crystal & space group & system & method & result \\
\hline
FePt3 & P4/mmm, #123 & biaxially strained by +1.5% in the (001) plane, cell otherwise fixed & EAM (force field) & E(ε) − E(0) 11.32 meV atom⁻¹; average in-plane stress (tensile positive) 8.460 GPa \\
In4Te2SeS & Fmm2, #42 & +2% isotropic strain within the (010) plane & PBEsol & E(ε) − E(0) 3.717 meV atom⁻¹; average in-plane stress (tensile positive) 1.166 GPa \\
h-ScN & P63/mmc & -1% uniaxial strain along [0001] & PET-MAD-S 1.6 (machine-learned potential) & E(ε) − E(0) 1.470 meV atom⁻¹; axial stress under uniaxial loading (tensile positive) -3.590 GPa \\
Li8PbO6 & R-3, #148 & biaxially strained by -3% in the (11-20) plane, cell otherwise fixed & MACE-MPA-0 (machine-learned potential) & E(ε) − E(0) 11.83 meV atom⁻¹; average in-plane stress (tensile positive) -7.112 GPa \\
SnGeO4 & Cmmm, #65 & applied [100]–[001] shear of +0.75% & rigid-ion Morse (force field) & E(ε) − E(0) 0.396 meV atom⁻¹; shear component of the stress tensor 1.591 GPa \\
K2PdC2 & P-3m1, #164 & -1.5% isotropic strain within the (10-10) plane & PBE & E(ε) − E(0) 5.231 meV atom⁻¹; average in-plane stress (tensile positive) -2.237 GPa \\
CoNi3Si8 & R-3m & -0.5% biaxial strain in the (0001) plane & GFN1-xTB (tight binding) & E(ε) − E(0) 0.344 meV atom⁻¹; average in-plane stress (tensile positive) -0.736 GPa \\
Nb3As & Pm-3n & +3.38% shear strain between [001] and [110] & PBEsol & E(ε) − E(0) 5.317 meV atom⁻¹; shear component of the stress tensor 3.017 GPa \\